Computed values

| Formula | Space group | Method | Formation energy [eV/atom] | measured |
|---|---|---|---|---|
| Rb4Zn7Pb6Sb10 | R3c | HSE06 hybrid DFT | -0.2 | - |
| Ag3Zn5Al3 | P3m1 | r2SCAN meta-GGA | 0.0 | - |
| V3Co2SiO | Fd-3m | r2SCAN meta-GGA | -0.9 | - |
| Sc4Ni2Rh2SnTe3 | Cmm2 | r2SCAN+rVV10 | -1.0 | - |
| In2SnSe3 | P3m1 | r2SCAN+rVV10 | -0.6 | - |
| CuBe3AlO5 | R3m | r2SCAN+U | -2.8 | - |
| TaC | P63/mmc | r2SCAN+rVV10 | -0.7 | TaC (NaCl type, Fm-3m): formation enthalpy = -34.2 kcal/mol (298 K) |
| TiNbAlB6 | P-6m2 | r2SCAN meta-GGA | -0.6 | - |